First-principles data

CuAgBr$_{6}$ (space group P312) | LAK (remark: doubtful: it includes the strain energy of another functional's geometry) | formation energy -0.3 eV per atom
V$_{2}$Ca$_{2}$N$_{3}$ (space group C2/m) | PBEsol | formation energy -1.2 eV per atom